Simulation summary

Compound, Symmetry, Theory, Remark, Result
Ag2Cu3, #166, PBEsol, -, "elastic constant C33 199.6 GPa; elastic constant C44 35.54 GPa; Drude plasma energy (mean over directions) 6.833 eV; Drude plasma energy (in the basal plane) 7.122 eV; Drude plasma energy (along c) 6.213 eV; resistivity times mean free path, ρλ (mean over directions) 10.33 10⁻¹⁶ Ω m²"
Sr3TiAl2O9, #164, HSE06, -, elastic constant C33 318.4 GPa; elastic constant C44 95.29 GPa; Poisson's ratio (Hill average) 0.261; longitudinal speed of sound in a polycrystal 7.797 km/s; transverse speed of sound in a polycrystal 4.433 km/s; elastic Debye temperature 655.5 K
MgAg2Te2, #164, vdW-DF3-opt2, -, elastic constant C33 93.68 GPa; elastic constant C44 27.76 GPa; Poisson's ratio (Hill average) 0.329; longitudinal speed of sound in a polycrystal 3.486 km/s; transverse speed of sound in a polycrystal 1.758 km/s; elastic Debye temperature 200.6 K
CsBiTe2, R3m, PBEsol, -, elastic constant C33 48.66 GPa; elastic constant C44 16.92 GPa; Poisson's ratio (Hill average) 0.281; longitudinal speed of sound in a polycrystal 2.698 km/s; transverse speed of sound in a polycrystal 1.489 km/s; elastic Debye temperature 144.7 K
titanium orthosilicate, #119, PBEsol, -, elastic constant C33 309.9 GPa; elastic constant C44 87.40 GPa; Poisson's ratio (Hill average) 0.311; longitudinal speed of sound in a polycrystal 9.446 km/s; transverse speed of sound in a polycrystal 4.948 km/s; elastic Debye temperature 764.0 K
ordered AlP0.25As0.5Sb0.25, #115, PBEsol, -, elastic constant C33 101.4 GPa; elastic constant C44 47.22 GPa; Poisson's ratio (Hill average) 0.274; Vickers hardness (empirical estimate) 5.617 GPa; longitudinal speed of sound in a polycrystal 5.761 km/s; transverse speed of sound in a polycrystal 3.214 km/s
CaFeCoP2, #119, r2SCAN, doubtful: it relaxed to a cell whose proportions differ from the given one's by over 8%, elastic constant C33 71.80 GPa; elastic constant C44 51.42 GPa; Poisson's ratio (Hill average) 0.218; longitudinal speed of sound in a polycrystal 6.009 km/s; transverse speed of sound in a polycrystal 3.610 km/s; elastic Debye temperature 483.8 K
BaLu2Se3, #164, r2SCAN, -, elastic constant C33 95.68 GPa; elastic constant C44 56.01 GPa; Poisson's ratio (Hill average) 0.271; longitudinal speed of sound in a polycrystal 3.850 km/s; transverse speed of sound in a polycrystal 2.159 km/s; elastic Debye temperature 242.0 K
MoSn2, #140, PBEsol, -, "elastic constant C33 261.0 GPa; elastic constant C44 79.49 GPa; Drude plasma energy (mean over directions) 3.208 eV; Drude plasma energy (in the basal plane) 3.407 eV; resistivity times mean free path, ρλ (mean over directions) 23.03 10⁻¹⁶ Ω m²; resistivity times mean free path, ρλ (in the basal plane) 21.27 10⁻¹⁶ Ω m²"
V6RuMo, P4/mmm, PBEsol, -, elastic constant C33 380.8 GPa; elastic constant C44 54.58 GPa; Poisson's ratio (Hill average) 0.357; longitudinal speed of sound in a polycrystal 6.436 km/s; transverse speed of sound in a polycrystal 3.036 km/s; elastic Debye temperature 430.7 K
Ca5Bi2O2, P4/mmm, PBEsol, -, elastic constant C33 105.0 GPa; elastic constant C44 34.84 GPa; highest zone-centre vibration of the computed cell 423.7 cm⁻¹; Poisson's ratio (Hill average) 0.240; longitudinal speed of sound in a polycrystal 4.436 km/s; transverse speed of sound in a polycrystal 2.596 km/s
ordered Mg0.8Zn0.2Te, #160, PBEsol, -, elastic constant C33 65.16 GPa; elastic constant C44 10.71 GPa; Poisson's ratio (Hill average) 0.347; longitudinal speed of sound in a polycrystal 3.668 km/s; transverse speed of sound in a polycrystal 1.774 km/s; elastic Debye temperature 186.5 K